## AlSb in F-43m, recoiling Al atom, bonded to 4 Sb, 144-atom cell at 0 K, kicked about 3° off [-1-1-1], 68° from pointing at a bonded neighbour, on a line that passes 2.3 Å from the Sb atom 4.6 Å ahead
r²SCAN molecular dynamics results
maximum kinetic energy of any atom other than the PKA at a recoil energy of 14.3 eV: 3.4 eV
maximum kinetic energy of any atom other than the PKA at a recoil energy of 17.2 eV: 5.0 eV
maximum kinetic energy of any atom other than the PKA at a recoil energy of 20.6 eV: 6.9 eV
maximum kinetic energy of any atom other than the PKA at a recoil energy of 22.6 eV: 8.1 eV
maximum kinetic energy of any atom other than the PKA at a recoil energy of 24.8 eV: 9.4 eV

## Mo in Im-3m, ordered alloy with Ni substituting for 1 of 16 Mo atoms, uncharged Mo15Ni ordered cell, symmetry Pm-3m, pulled along [100] under uniaxial stress
r2SCAN results
transverse strain ε⊥ orthogonal to [010] and the load under an applied tensile strain of 12.5%: -3.7 %
transverse strain ε⊥ orthogonal to [010] and the load under an applied tensile strain of 13.8%: -4.2 %
transverse strain ε⊥ orthogonal to [010] and the load under an applied tensile strain of 15%: -4.8 %